Task: estimate the r2SCAN ΔSCF result for an In atom (neighbours O at 2.05, 2.15, 2.17 and 2.21 Å; H at 1.81 Å; nearest metal Zn at 3.20 Å; 1.81 Å from the defect) at an O vacancy holding one H (charge +1; as H on metal; the missing O was bonded to 2 In and 1 Zn; nearest metals In at 1.9 Å, In at 2.0 Å, In at 3.2 Å, Zn at 3.4 Å and In at 3.4 Å) in InGaZnO4 (amorphous, low density, 5.53 g/cm³) (remark: not checked against measurements; a learned potential made the glass; includes a lasting rearrangement of the glass; without the cell's charged background, about 0.2 eV higher per unit of positive charge).
Answer: core-level In 3d binding-energy shift (relative to its element's mean in the defect-free film) -0.11 eV